Calculations on Pd on Si's site in diamond cubic Si (space group Fd-3m) (charge +1, spin 1/2, about C3v symmetry, nucleus: Si with 3 Si at 2.34 Å and 1 Pd at 2.40 Å, with the most spin) with DD-PBE0 on HSE06 geometries (remark: the isotropic part lacks core polarization) yield a Si-29 contact hyperfine constant of -80.0 MHz and a ²⁹Si anisotropic HFCC A_aniso (A∥ = A_iso + 2A_aniso) of -32.8 MHz.